First-principles data

compound; symmetry; system; theory; remark; result; experiment
Gd3Cu8Pb4; P63mc, hexagonal; -; PBE+U; -; magnetic moment 1.46 Bohr magnetons per atom; -
TaTi2PdSi4; Pmmm, orthorhombic; at p = 5 GPa; DFT-PBEsol; -; volume per atom 14.0 A^3/atom; -
EuZrF6; Cmme, orthorhombic; -; PBE+U; -; magnetic moment 0.88 Bohr magnetons per atom; -
InB5N6; Cm; -; HSE06@PBE; -; theoretical minimum vertical band gap 1.963 eV; -
Ta2Mo3Co3; Amm2, orthorhombic; at p = 9 GPa; PET-OMAD-S (machine-learned potential); -; volume per atom 13.5 A^3/atom; -
β-Si3N4; P63/m; +1% uniaxial strain along [0001]; DFT-PBEsol; -; "unit-cell edge length a 7.613 Å; cell parameter along the c axis 2.940 Å; mass density 3.157 g/cm³; avg. NN distance r_NN 1.737 Å; shortest N–X distance (X in the first shell) 1.734 Å; maximum first-shell N–neighbour separation r_max 1.748 Å"; unstrained Si3N4 (β, P63/m): a = 7.608, c = 2.911 Å, density = 3.2 g/cm³ (whisker)
LaTaO4; P-4m2, tetragonal; lattice parameters set to LuTaO4 values; HSE06@PBE; -; theoretical E_g 3.27 eV; -
PbZnSSe; P3m1; at 2 GPa; DFT-HSE06; -; theoretical E_g 1.27 eV; -
SnSi2Ge3; Imm2, orthorhombic; uniaxial strain ∥ [001]: +0.5%; DFT-r2SCAN; -; "ΔE vs. the undeformed cell 0.153 meV/atom; uniaxial tensile stress (negative in compression) 0.508 GPa"; -
MgZn2S2Se; P3m1, trigonal; -; SevenNet-l3i5 (machine-learned potential); -; volume per atom 22.3 A^3/atom; -
TiMo3N4; P-3m1, trigonal; under biaxial strain of +2% in the (0001) plane; SevenNet-l3i5 (machine-learned potential); -; volume per atom 10.5 A^3/atom; -
FeCoNi2; Cmmm, orthorhombic; -; DFT-PBE; -; "electronic density of states near the Fermi level (within about 0.2 eV) 0.797 states/eV per atom; average Fermi velocity 3.167 10⁵ m/s; spin polarisation in the vicinity of the Fermi level -61.43 %; maximum site-projected spin moment 2.704 μ_B; direction-averaged Drude plasma frequency 6.076 eV; mean ρ_0 × λ over crystal directions 7.719 10⁻¹⁶ Ω m²"; -
LaNi2Ge2; I4/mmm, tetragonal; -; DFT-PBEsol; -; electronic density of states near the Fermi level (within about 0.2 eV) 0.795 states/eV per atom; -
TiTaRuCo; Pmmm, orthorhombic; -; DFT (LDA); -; theoretical E_g 0.00 eV; -
ordered Ba0.5Ca0.5Sb2O6; P-31m, trigonal; under biaxial strain of +1.6% in the (0001) plane; MACE-MPA-0+D3(BJ) (machine-learned potential); -; volume per atom 15.0 A^3/atom; -
In4AlNP4; R3m; -; PET-OMat-S (machine-learned potential); -; wavenumber of the lowest-lying optical phonon at the Brillouin zone centre (negative if imaginary) -84.27 1/cm; -
Fe4AsPCl2; P4mm, tetragonal; ferromagnetic order; vdW-DF-cx; doubtful: it includes the strain energy of another functional's geometry; formation energy -0.14 eV per atom; -
ordered Sn1.5Si0.5C; P3m1, trigonal; -; rev-vdW-DF2; -; formation energy 0.47 eV per atom; -
RuPtCo4Si6; I-42m, tetragonal; -; PET-OMat-S (machine-learned potential); -; wavenumber of the lowest-lying optical phonon at the Brillouin zone centre (negative if imaginary) 84.09 1/cm; -
TaNb5N6; Cm, monoclinic; under biaxial strain of -1.5% in the (001) plane; DFT-PBEsol; -; electronic density of states near the Fermi level (within about 0.4 eV) 0.209 states/eV per atom; -
ordered Sr0.5Ca0.5RuO3; P4/mmm, tetragonal; at p = 12 GPa; DFT-PBEsol; -; ΔV/V_0 -5.348 %; -
In2B2PSbAs2; C2, monoclinic; -; DFT-PBE; -; average distance from the B site to its 4 nearest neighbors 2.158 Å; -
KAuCl2; Amm2, orthorhombic; -; DFT-PBEsol; -; volume per atom 25.1 A^3/atom; -
ordered CdS0.2Se0.8; I-4m2, tetragonal; -; PET-OMAD-S (machine-learned potential); -; "arithmetic mean of the Voigt and Reuss shear moduli 14.96 GPa; polycrystalline Young's modulus (Hill) 41.01 GPa; elastic tensor component C11 78.05 GPa; elastic tensor component C12 33.34 GPa; elastic tensor component C13 47.13 GPa; elastic tensor component C33 64.03 GPa"; -